amorphous InGaZnO4 cooled from the melt at 3 K/ps, Ga atom (bonded to 5 O; 3.63 Å from the defect) at interstitial H (charge +1; as a hydroxyl; nearest metals Ga at 2.3 Å, In at 2.5 Å, In at 2.8 Å, In at 3.1 Å and Zn at 3.2 Å); LAK on r2SCAN geometries (remark: such values missed their lab check; a learned potential made the glass); ⁷¹Ga NMR quadrupolar coupling parameter C_Q: -12.4 MHz